{"compound": "CH3NC(CH3)N adsorbed on Ni/Si-terminated NiSi(010) (axes b < a < c)", "method": "rev-vdW-DF2", "d(N_ads–Ni_surf), shortest [angstrom]": 1.96, "d(N_ads–Si_surf), shortest [angstrom]": 1.83, "d_max(C-N) within the adsorbate [angstrom]": 1.46, "adsorbate C–C bond length [angstrom]": 1.50}